Calculated properties

Calculations on the (101) surface plane of tetragonal KReO4 (potassium perrhenate) (#88) (outermost layer O, subsurface O, Re and O) with DFT (r2SCAN) yield a surface energy of 0.30 J/m².
Calculations on the (0001) surface of Sc4Pt3Zn (R-3m) (ending in half a plane of Zn over Sc) with DFT (r2SCAN) yield a surface energy of 1.45 J/m².
With DFT (r2SCAN), we obtain for the (001) surface plane of orthorhombic CaSiN2 (calcium silicon nitride) (#61) (outermost layer N, subsurface CaSi, N, N, CaSi, N, N and CaSi) a surface energy of 1.54 J/m².
Calculations on the (115) surface plane of orthorhombic V6O13 (hexavanadium tridecaoxide) (#69) (outermost layer 5 O, subsurface V) with DFT (r2SCAN) yield a surface energy of 1.17 J/m².
Calculations on the (001) surface plane of monoclinic O4 Ta1 V1 (#14) (outermost layer 2 O, subsurface TaV) with r2SCAN+U yield a surface energy of 1.54 J/m².
With DFT (r2SCAN), we obtain for the (111) surface plane of cubic C1 Ge1 Mn3 (#221) (outermost layer a half layer of C, subsurface Mn3Ge) a surface energy of 1.64 J/m².
Calculations on the (100) surface plane of orthorhombic B2 Ru1 Tm1 (#62) (outermost layer Tm, subsurface 2 B) with DFT (r2SCAN) yield a surface energy of 2.56 J/m².
With DFT (r2SCAN), we obtain for the (101) surface of EuC2 (I4/mmm) (ending in half a plane of Eu over C) a surface energy of 1.44 J/m².
Calculations on the (010) surface plane of olivine-type LiScSiO4 (outermost layer a half layer of Li, subsurface O) with DFT (r2SCAN) yield a surface energy of 1.12 J/m².
Calculations on the (001) surface of Ta2NiP (P21/m) (ending in Ta over P) with DFT (r2SCAN) yield a surface energy of 2.93 J/m².
Calculations on the (10-10) surface plane of hexagonal La1 P1 Pd1 (#194) (outermost layer PdP, subsurface 2 La) with DFT (r2SCAN) yield a surface energy of 1.42 J/m².
Calculations on the (101) surface plane of tetragonal Cd2 Cu1 In1 S4 (#121) (outermost layer a half layer of Cu, subsurface S) with DFT (r2SCAN) yield a surface energy of 0.52 J/m².
With r2SCAN+rVV10, we obtain for the (10-10) surface plane of hexagonal Hg1 K6 Se4 (#186) (outermost layer K, subsurface 2 K) a surface energy of 0.31 J/m².
Calculations on the (102) surface plane of tetragonal As2 Cu1 Lu1 (#129) (outermost layer CuAs, subsurface Lu) with DFT (r2SCAN) yield a surface energy of 0.91 J/m².
With r2SCAN+U, we obtain for the (001) surface plane of orthorhombic perovskite ScVO3 (outermost layer 2 O, subsurface O) a surface energy of 1.75 J/m².
Calculations on the (110) surface of Y4CS2 (Cmmm) (ending in half a plane of S over 2 Y) with DFT (r2SCAN) yield a surface energy of 1.14 J/m².
Calculations on the (11-3) surface plane of double perovskite La2CoIrO6 (outermost layer O, subsurface 3 O) with DFT (r2SCAN) yield a surface energy of 1.31 J/m².
With DFT (r2SCAN), we obtain for the (001) surface plane of monoclinic Ca5 Pd2 (#15) (outermost layer CaPd, subsurface Ca) a surface energy of 0.74 J/m².
Calculations on the (103) surface plane of tetragonal Hf2 Zn1 (#139) (outermost layer Hf2 Zn1, subsurface Hf2 Zn1) with DFT (r2SCAN) yield a surface energy of 1.91 J/m².
With DFT (r2SCAN), we obtain for the (11-20) surface plane of rhombohedral O6 Pd1 Sr4 (#167) (outermost layer 2 Sr, subsurface 2 O) a surface energy of 0.92 J/m².
With DFT (r2SCAN), we obtain for the (103) surface plane of tetragonal Ge3 O2 Sc4 Y2 (#139) (outermost layer Ge, subsurface Sc) a surface energy of 1.37 J/m².
With DFT (r2SCAN), we obtain for the (10-10) surface plane of hexagonal Ge3 V5 (#193) (outermost layer Ge, subsurface V) a surface energy of 2.00 J/m².
Calculations on the (211) surface plane of cubic V (vanadium) (#229) (outermost layer a half layer of V, subsurface V) with DFT (r2SCAN) yield a surface energy of 2.89 J/m². In the lab, V (bcc, Im-3m) shows a mean surface energy of 2.5 J/m².
With DFT (r2SCAN), we obtain for the (001) surface plane of monoclinic Mg2 O8 Te3 (#15) (outermost layer O, subsurface Te) a surface energy of 0.50 J/m².